Within vdW-DF3-opt1, Ag2ZnSnS4 (I-42m) (-1% biaxial strain in the (110) plane) is found to have a strain energy per atom of 1.784 meV per atom and an average in-plane stress (tensile positive) of -0.995 GPa.